* Ba$_2$IrO$_4$ in #139: r²SCAN energy of formation -2.13 eV/atom
* LuNi$_3$S$_4$ in #223, spin-paired calculation: r²SCAN energy of formation -0.93 eV/atom
* Cr$_3$As in #223: GGA-PBE energy of formation -0.07 eV/atom
* Np$_2$SbO$_2$ in #139: GGA-PBE energy of formation -2.08 eV/atom
* KTiF$_3$ in #166: r2SCAN+U energy of formation -3.21 eV/atom
* AlAsTe$_3$ in #11: vdW-DF3-opt2 energy of formation -0.18 eV/atom
* Zr$_2$AlN in #194: r2SCAN+rVV10 energy of formation -1.24 eV/atom
* RbLaEuF6 in P-62c: r²SCAN energy of formation -4.00 eV/atom
* BaCo$_3$O$_6$ in #148: r2SCAN+U energy of formation -1.60 eV/atom
* cotunnite-type titania in #62: r²SCAN energy of formation -3.06 eV/atom; vs measured: TiO2 (tetragonal (γ)): formation enthalpy -944 kJ/mol (298 K)
* WOsB$_4$ in #187: r²SCAN energy of formation -0.30 eV/atom
* YPdAs in #189: r²SCAN energy of formation -1.29 eV/atom
* Rb2K3Cu7P4 in P-3m1: r²SCAN energy of formation -0.34 eV/atom
* YNiAl$_5$Si in #160: GGA-PBE energy of formation -0.32 eV/atom
* RbSi2BO6 in Cc: GGA-PBE energy of formation -2.57 eV/atom
* LiZr$_2$P$_2$N in #164: r²SCAN energy of formation -1.13 eV/atom
* Li$_5$Cu$_2$C$_{12}$ in #164: GGA-PBE energy of formation 0.03 eV/atom
* Cs$_3$PS$_3$ in #160: r2SCAN+rVV10 energy of formation -1.15 eV/atom
* W2Be10C7 in R3m: r2SCAN+rVV10 energy of formation -0.23 eV/atom
* Ca(OH)$_2$·H$_2$O in #11: r2SCAN+rVV10 energy of formation -1.68 eV/atom
* cesium strontium chloride in #63: GGA-PBE energy of formation -2.35 eV/atom
* Fe$_3$MoO$_6$ in #2: r2SCAN+U energy of formation -1.71 eV/atom
* Ba$_5$Nb$_2$O$_9$(O$_2$) in #12: r²SCAN energy of formation -2.95 eV/atom
* Li$_2$Mg$_3$CuAs$_3$ in #156: r²SCAN energy of formation -0.71 eV/atom
* Ta$_5$Pd$_4$Si$_4$ in #87: GGA-PBE energy of formation -0.59 eV/atom
* KMg2GaF6 in R3m: r²SCAN energy of formation -3.23 eV/atom
* CuZnAl4Sb5 in I-4: r²SCAN energy of formation -0.12 eV/atom
* ZrTaWB$_6$ in #194: r²SCAN energy of formation -0.60 eV/atom
* fluorosulfonyl azide in #9: r2SCAN+D4 energy of formation -0.49 eV/atom
* Cs$_2$LiScCl$_6$ in #225: PBE0 energy of formation -2.24 eV/atom
* Ba$_4$Bi$_2$Te in #122, spin-paired calculation: r²SCAN energy of formation -1.48 eV/atom
* LiTaIrIn in #216: r²SCAN energy of formation -0.50 eV/atom